First-principles data

trigonal AsCsO₆Te [P312, no. 149], temperature: 300 by r2SCAN => r2SCAN BTE lattice thermal conductivity along c at 300 K 1.21 W/m·K
monoclinic CsO₄Pu [P2₁/c, no. 14], temperature: 300, mass of: Cs, mass: 204.0 by Boltzmann equation in PET-OMat, on a structure that the potential relaxed and DFT didn't, with Cs's mass set to 204 => mean relative phonon linewidth at 300 K (BTE, machine-learning potential, one element's mass changed) 4.03 %, κC/(κP + κC) at T = 300 K (MLIP-based phonon BTE, mass substitution on one element) 24.26 %, proportion of heat-carrying phonon scattering due to 4-phonon interactions at 300 K (Peierls-Boltzmann equation, machine-learning force field, one element assigned a different mass) 18.5 %, phonon MFP at 50% κL accumulation at 300 K from the MLIP-based BTE with the atomic mass of one element modified 1.8 nm
orthorhombic Ca₂Pd₄Sn₃ [Cmce, no. 64] by r2SCAN, for the best-conducting or the mean polarisation (remark: above a zero of ε1 at 3.14 eV that is too damped to count) => energy of the lowest-lying plasmon mode for the most conducting or the mean polarization 12.44 eV
orthorhombic Ag₂S₃Si [Imm2, no. 44] by r2SCAN+rVV10 => computed energy gap 1.0 eV
trigonal Au₂In₃ [P-3m1, no. 164] by r2SCAN => modulus of elasticity in shear 9 GPa, Young's modulus E 27 GPa
tetragonal CuLiO [I4/mmm, no. 139] by r2SCAN => modulus of elasticity in shear 36 GPa, Young's modulus E 93 GPa
tetragonal Al₄GeO₈ [P4₂/nnm, no. 134] by r2SCAN => bulk modulus K 207 GPa
WTeSe [R3m] by r2SCAN+rVV10 (remark: with spin-orbit coupling) => energy relative to competing phases 55 meV/atom
monoclinic Al₃LiMg₂Te₇ [C2, no. 5] by r2SCAN => formation enthalpy -0.8 eV atom⁻¹
hexagonal Ag₃LaZn₂ [P6/mmm, no. 191], spin-orbit: if heavy by r2SCAN with the coupling to phonons => γ (r2SCAN, with SOC correction if any) 11.51 mJ/(mol K²)
monoclinic Ca₂MoO₁₂Re₂ [C2/c, no. 15] by r2SCAN => bulk modulus K 42 GPa
orthorhombic MnTe₅ [Cmmm, no. 65] by r2SCAN+rVV10, for the best-conducting or the mean polarisation (remark: above a zero of ε1 at 6.26 eV that is too damped to count) => energy of the lowest-lying plasmon mode for the most conducting or the mean polarization 16.58 eV
orthorhombic B₂O₄Zn [Pnma, no. 62], temperature: 300 by Boltzmann equation in PET-MAD, on a structure that the potential relaxed and DFT didn't => coherence fraction κC/κL at 300 K (MLIP, BTE) 1.69 %, 4-phonon scattering normalised by total scattering for heat-transporting modes at 300 K (phonon Boltzmann equation, MLFF) 3.8 %, phonon mean-free-path at a normalised accumulated thermal conductivity of 0.5 at 300 K (Peierls–Boltzmann equation, ML interatomic potential) 107.2 nm, BTE-calculated a-axis lattice thermal conductivity κL at T = 300 K using a machine learning potential (MLP) 17.12 W/m·K, κph,b (300 K, MLIP + BTE) 31.50 W/m·K, phonon thermal conductivity along the c axis at 300 K from the BTE with an ML potential 31.85 W/m·K
orthorhombic CaO₄Ti₂ [Cmcm, no. 63] by r2SCAN+U => formation enthalpy -3.3 eV atom⁻¹
monoclinic GaGeNdO₆Sr [P2₁, no. 4] by HSE06 (remark: 4f levels left out) => computed energy gap 4.2 eV
orthorhombic AcO₃Y [Pnma, no. 62] by r2SCAN (remark: without LO-TO splitting) => maximum zone-center phonon frequency (no LO-TO splitting) 611 cm-1